First-principles data

Calculations on a Fe_Ga-As_N pair in gallium mononitride (charge +1, spin 2, about C3v symmetry, nucleus: Ga with 3 N at 1.92 to 1.93 Å and 1 As at 2.32 Å, 3.83 Å from the atom with the most spin, mean of 3 alike) with HSE06 (remark: may be spin-contaminated; the isotropic part lacks core polarization) yield an isotropic hf interaction constant a of ⁶⁹Ga of 8.23 MHz and a b(⁶⁹Ga) (axial hf term, A∥ = a + 2b) of 0.79 MHz.